First-principles data

[r2SCAN molecular dynamics] chlorinated monoclinic HfO2(-111), with 2.3 terminal Cl and 6.9 bridging Cl per nm², one impact of a neutral 25 eV Ar atom, incident along the normal, aimed at a point 0.1 Å from the middle of the widest gap between the top atoms, on a line that passes 0.14 Å from O 0.6 Å below the top and 1.89 Å from Hf 0.1 Å below the top, slab at 0 K (remark: not checked against measurements; the total energy wasn't well conserved; one trajectory, not a mean): final kinetic energy of the scattered Ar atom = 2.24 eV, scattered Ar energy normalized to its incident energy = 9.0 %
[r2SCAN molecular dynamics] α-quartz SiO2(0001) with 9.7 geminal silanols per nm² after 6.3 OH per nm² were exchanged for Cl, one impact of a neutral 25 eV Ar atom, along the normal, straight-in line passing 1.52 Å from Cl (z = +0.7 Å) and 1.33 Å from O (z = −2.2 Å), z from the top, slab at 0 K (remark: not checked against measurements; one trajectory, not a mean): final kinetic energy of the scattered Ar atom = 1.70 eV, scattered Ar energy normalized to its incident energy = 6.8 %, angle between the outgoing direction of the reflected Ar and the surface normal = 3 deg, deflection angle of the reflected Ar from its incoming direction = 177 deg
[r2SCAN molecular dynamics] bare Si(100), with buckled dimers (p(2×2)), one impact of a neutral 25 eV Ar atom, incident at 75° from the normal, on a line that passes 1.56 Å from Si at the top and 1.55 Å from Si 0.7 Å below the top, slab at 0 K (remark: not checked against measurements; one trajectory, not a mean): final kinetic energy of the scattered Ar atom = 20.07 eV, scattered Ar energy normalized to its incident energy = 80.3 %, angle between the outgoing direction of the reflected Ar and the surface normal = 74 deg, deflection angle of the reflected Ar from its incoming direction = 33 deg